Computed values

ordered CsNa0.5Li0.5Te0.25Se0.75 (space group Fmm2)
functional: HSE
remark: doubtful: it includes the strain energy of another functional's geometry
ΔH_mix relative to Cs2NaLiTe2 (P-4m2) and Cs2NaLiSe2 (P-4m2): 8.753 meV per atom